Calculated properties

When a surface Mo atom (bonded to H, O and 10 Mo; 1.2 Å below the adsorbate-free surface's top heavy atom) beside reacted EtSH (split into C2H5S (on Mo) and H (on Mo)) on Mo(110) with half a monolayer of O adsorbed at three-fold hollows in a (2×1) pattern (0.89 nm⁻² coverage) is calculated with r2SCAN+rVV10 (remark: other products may be lower), the d(Mo–H) is 1.98 angstrom, the d(Mo–O) is 2.04 angstrom, the minimum Mo–Mo bond length is 2.60 angstrom and the length of the longest molybdenum–molybdenum bond is 3.20 angstrom.